{"compound": "perovskite-type BiScO3", "system": "R3c, stress-free, axes a_pc ≤ b_pc ≤ c_pc", "method": "DFT (PBEsol)", "remark": "not checked against measurements", "mean bond angle at the anions that join octahedra [degrees]": 148.7, "largest deviation of a cell angle from 90° [degrees]": 0.9}
{"compound": "perovskite-type YScO3", "system": "space group 62 (Pnma), zero applied stress, pseudo-cubic basis with c ≥ b ≥ a", "method": "DFT (PBEsol)", "remark": "not checked against measurements", "mean bond angle at the anions that join octahedra [degrees]": 139.5, "largest deviation of a cell angle from 90° [degrees]": 3.0}